{"formula": "cubic elemental silicon", "sg": "Fd-3m", "case": "coherent (111) twin boundary, under 3% compressive strain along the plane's normal, counting the work against that constant stress", "xc": "HSE06 on r2SCAN geometries", "remark": "not checked against measurements", "planar fault energy [mJ/m²]": 31.6}
{"formula": "cubic indium monophosphide", "sg": "F-43m", "case": "intrinsic-type stacking fault on the (111) plane, with 10×10²⁰ free electrons per cm³", "xc": "LDA on r2SCAN geometries", "remark": "not checked against measurements", "planar fault energy [mJ/m²]": 21.9}
{"formula": "GaP", "sg": "F-43m", "case": "intrinsic stacking fault on (111), under 3% compressive strain along the plane's normal, counting the work against that constant stress", "xc": "DFT (r2SCAN)", "remark": "not checked against measurements", "planar fault energy [mJ/m²]": 70.5}
{"formula": "cubic aluminium antimonide", "sg": "F-43m", "case": "antiphase boundary with (110) as its boundary plane, after sliding sideways from the ideal structure, under 3% tensile strain along the plane's normal, counting the work against that constant stress", "xc": "PBEsol on r2SCAN geometries", "remark": "not checked against measurements", "planar fault energy [mJ/m²]": 375}